Q: What does rev-vdW-DF2 give for the reaction Co(acac)2* → Co(acac)* + acac* on Co/Si-terminated CoSi2(110) (acac: acetylacetonate)?
A: The Co-O distance in the transition state (breaking bond) is 2.28 Å, the magnitude of the transition state's imaginary frequency (rigid slab) is 63 cm-1, the net Bader charge on the adsorbate in the transition state is -2.17 e and the zero-point correction to the forward barrier is -0.04 eV.